Simulation summary

Within HISS, MgHg3ZnTe5 in Cm is found to have a calculated largest energy gap near the Fermi level of 0.851 eV and a calculated E_LUMO − E_HOMO of 0.851 eV.